ZrSn3S8 [R-3m, No. 166], -0.75% biaxial strain in the (0001) plane by DFT-r2SCAN => hole effective mass (harmonic mean over directions) 0.877 m₀, strain energy Es 0.882 meV atom⁻¹, average in-plane stress (tensile positive) -0.795 GPa
NaLiS2 [P3m1, No. 156], +1% biaxial strain in the (0001) plane by PBEsol+D3 (remark: doubtful) => hole effective mass (harmonic mean over directions) 1.259 m₀
ScInSe2Te [R3m, No. 160] by PBE+D3(BJ) (remark: doubtful: the gap is so narrow that the bands may be inverted) => hole effective mass (harmonic mean over directions) 0.350 m₀
Pb2SSe [P2_1/m, No. 11], -1.2% uniaxial strain along [001] by DFT-PBE (remark: doubtful) => hole effective mass (harmonic mean over directions) 0.139 m₀
HfZr3O8 [P-4m2, No. 115], +0.8% uniaxial strain along [110] by DFT-r2SCAN (remark: doubtful) => hole effective mass (harmonic mean over directions) 1.527 m₀
Hf2N2S [P6_3/mmc, No. 194], -3% biaxial strain in the (0001) plane by r2SCAN+rVV10 => hole effective mass (harmonic mean over directions) 0.427 m₀
WMoS3Se, sheet, -0.8% uniaxial strain in its plane, at right angles to a shortest lattice vector by DFT-r2SCAN (remark: doubtful) => hole effective mass (harmonic mean over directions) 0.489 m₀
K2VNbO6 [Fm-3m] by vdW-DF (remark: doubtful) => hole effective mass (harmonic mean over directions) 1.475 m₀
SiC [P3m1, No. 156], +3% uniaxial strain along [0001], other dimensions held by GFN1-xTB (tight binding) => hole effective mass (harmonic mean over directions) 0.902 m₀, strain energy Es 13.72 meV atom⁻¹, stress along the uniaxial loading direction (positive for tension) 12.62 GPa; vs expt.: unstrained SiC (6H, P63mc): hole mass 1 m_e (single overall value)
YAl2N3 [Cmc2_1, No. 36], +2% uniaxial strain along [010] by DFT-PBE => hole effective mass (harmonic mean over directions) 1.428 m₀
Ca4NSbBr2 [I-4m2, No. 119] by revPBE+D3(BJ) => hole effective mass (harmonic mean over directions) 0.924 m₀
W3MoTe8 [P-6m2] by rVV10 (remark: doubtful) => hole effective mass (harmonic mean over directions) 1.413 m₀
CSi2O6 [C222, No. 21] by revPBE (remark: doubtful) => hole effective mass (harmonic mean over directions) 2.512 m₀
AsPSeTe2 [R3m, No. 160] by r2SCAN+rVV10 => hole effective mass (harmonic mean over directions) 0.242 m₀
Zr3TiO8 [Amm2, No. 38] by DFT-PBEsol (remark: doubtful) => hole effective mass (harmonic mean over directions) 1.657 m₀
Mg2SnGeN4 [Pc] by mBJ => hole effective mass (harmonic mean over directions) 0.713 m₀